AM05 predicts that the (101) surface of BaScAu (P4/nmm) (12.1 Å film) has an electron work function of 1.89 eV.
DFT-HSE06 predicts that Sc3Pd2 (100) (No. 127) (10.9-Å-thick slab) has a calculated band gap Eg of 0.00 eV.
DFT-PBEsol predicts that Ca3Ag2Zn (101) (No. 123) (13.8-Å-thick slab) has an electron work function of 3.16 eV.
HSE06+D3 gives an atomically thin sheet of silicon monotelluride (No. 36) (2 layers thick) a cleavage energy Ecl of 0.21 J m-2.
DFT-r2SCAN predicts that Ti6Pb2O (No. 164) has an average DOS within approximately ±0.4 eV of the Fermi level of 0.940 states/eV per atom.
DFT-PBEsol gives Sr4Cu4Sc3AlN4 (No. 107) a bulk modulus of 69 GPa.
DFT-r2SCAN gives substitutional Ge on the C site (site 1 of 3) in Nb6C3N (No. 146) (sublattice concentration 1/12) a substitution energy E_sub of 3.54 eV.
DFT-r2SCAN predicts that La2Ni3AuAs4 (P-4m2) has an average DOS within approximately ±0.4 eV of the Fermi level of 0.436 states/eV per atom.
PET-OMat-S (machine-learned potential) gives Li3LaAs2 (No. 164) an average volume per atom of 19.3 A^3/atom.
DFT-PBEsol predicts that Fe2CoPt (No. 119) has an average DOS within approximately ±0.2 eV of the Fermi level of 0.955 states/eV per atom, a ⟨vF⟩ of 2.892 10⁵ m/s, a spin polarization P close to the Fermi level of -46.99 %, a polycrystalline shear modulus in the Voigt-Reuss-Hill approximation of 68.21 GPa, a Young's modulus (Voigt–Reuss–Hill average) of 185.0 GPa and an elastic stiffness constant C11 of 262.4 GPa.
DFT-r2SCAN gives ilmenite nickel titanate (11-20) (10.0-Å-thick slab) (remark: not the ground state) a maximum spin magnetic moment on a single atom of 1.665 μ_B.
DFT (LDA) predicts that K2PtSb2 (100) (No. 63) (6.9-Å-thick slab) (remark: doubtful: it includes the strain energy of another functional's geometry) has a surface formation energy of 0.20 J m-2.